Calculated properties

molybdenum thermal ALD on the Mo(110) surface by alternating Mo(CH₂CHCHCH₂)₃ and CH₃OH pulses, doses: 10 Pa for 2 s then 100 Pa for 10 s, with 5 s purges
functional: a mean-field microkinetic model on RPBE//rev-vdW-DF2 (worse than guessing on published processes)
remark: this model missed its lab check; the precursor already loosens a ligand as it lands; the model has no sink for the precursor's carbon, so any that stays limits growth; no growth of Mo, with solid Mo2C favoured; that may be false, as this functional puts deposition too far uphill
net Mo growth per cycle (100 °C): 0.00 atoms/nm²